indium vanadium oxide (InV₃O₉) in P2₁/m by r²SCAN+U -> formation enthalpy -2.21 eV per atom
tantalum tungsten silicide (TaW₂Si₆) in C222, (011) surface by DFT (r2SCAN) -> specific surface energy 2.00 J/m2
CrVO₄H₂ in Pmn2₁ by r²SCAN+rVV10 (remark: without scattering by spins) -> r2SCAN-BTE κl ∥ a at 300 K 20.14 W/m·K, κL along b at 300 K (r2SCAN, phonon BTE) 14.12 W/m·K, c-axis lattice thermal conductivity at 300 K from the Boltzmann transport equation with r2SCAN 11.64 W/m·K, r2SCAN-BTE orientationally averaged lattice thermal conductivity at 300 K in the isotopically pure limit 15.37 W/m·K, lattice thermal conductivity along the most conductive direction at 300 K (BTE, r2SCAN) 20.14 W/m·K
γ-In₂Se₃ by DD-RSH-CAM with spin-orbit coupling -> theoretical excess of the smallest direct bandgap over the fundamental bandgap at the DD-RSH-CAM level 0.00 eV